First-principles data

formula, symmetry, case, method, remark, result
tetragonal HgTl2SiTe4, I-42m, "neutral silicon vacancy, 32-atom cell, from the pure elements", LDA, doubtful: it includes the strain energy of another functional's geometry, formation enthalpy 1.80 eV
marcasite-type NiSe2, Pnnm, "(001) surface, 7.3 Å film", PBEsol, -, surface energy σ 0.58 J/m2